Simulation summary

- InGaZnO4 in a low-density amorphous state at 5.53 g/cm³, O atom (bonded to 3 In; to 4 In without the defect; 2.37 Å from the defect) at an O vacancy holding two H (charge +2; as one H on metal and a hydroxyl; the missing O was bonded to 3 In and 1 Ga; nearest metals Ga at 1.9 Å, In at 2.3 Å, In at 2.4 Å, In at 2.6 Å and In at 3.5 Å): HSE06 on r2SCAN geometries (remark: such values missed their lab check; a learned potential made the glass; includes a lasting rearrangement of the glass; the sign means little, as η is near 1) oxygen-17 quadrupolar coupling C_Q 4.92 MHz
- α-quartz SiO2 (P3221), As on Si's site next to P on Si's site, charge +1, spin 1/2, about C1 symmetry, nucleus: P with 4 O at 1.52 to 1.54 Å, part of the defect, 3.14 Å from the atom with the most spin: DD-PBE0 on HSE06 geometries (remark: this charge is never the stable one; the isotropic part lacks core polarization) isotropic ³¹P hyperfine coupling constant -10.9 MHz, axial hyperfine parameter b of phosphorus-31 (with A∥ = a + 2b) 5.20 MHz
- chlorine-covered silicon (110) surface, reaction SiH4(g) + Cl* → SiH3* + HCl(g) (exchange with a surface group; the two bonds swap partners) at a surface Si atom, surface cell area 1.25 nm²: transition-state theory on r2SCAN+rVV10 (remark: not checked against measurements; includes the strain of a crowded layer) log10 of the gas-surface reaction rate in s⁻¹ per free site at a reactant gas pressure of 1 Torr and 400 °C -23.6, log10 of the gas-surface reaction rate in s⁻¹ per free site at a reactant gas pressure of 1 Torr and 600 °C -17.5, log10 of the gas-surface reaction rate in s⁻¹ per free site at a reactant gas pressure of 1 Torr and 800 °C -13.7, log10 of the gas-surface reaction rate in s⁻¹ per free site at a reactant gas pressure of 1 Torr and 1000 °C -11.0
- dissociation of adsorbed Ru(CH3) into Ru* and CH3* on Ru(0001): harmonic transition-state theory on rev-vdW-DF2 (remark: this method missed its lab check on barriers) log10(kf/s⁻¹) at 200 °C 6.4, log10(kf/s⁻¹) at 300 °C 7.3, log10(kf/s⁻¹) at 400 °C 8.0, log10 of the reverse rate constant in s⁻¹ at 300 °C, per site at unit coverages 7.6
- Ti(NMe2)4 adsorbed on bare Mo(110), molecular adsorption, coverage 0.89 nm⁻²: r2SCAN+rVV10 (remark: this method missed its lab check) adsorption energy E_ads (negative = exothermic) -3.53 eV
- amorphous HfO2 with 6.7 OH/nm², reaction Ru(tmm)(CO)3 → Ru(tmm)(CO)2* + CO (Ru(tmm)(CO)3 = tricarbonyl(trimethylenemethane)ruthenium) at a full inhibitor layer of trimethoxy(propyl)silane (bound by Si(nPr)(OMe)3 + H* → SiC5H13O2* + CH4O; 2.5 per nm²), 1.19 nm² surface unit cell: r2SCAN+rVV10 (remark: not checked against measurements; from a constrained structure, not a true saddle; one patch of a glass that a learned potential made) transition-state level, with the zero of energy at the separated reactants 4.55 eV, activation energy Ea referenced to the adsorbed state 5.09 eV, ETS(inhibited) − ETS(uninhibited), each at its best site 3.85 eV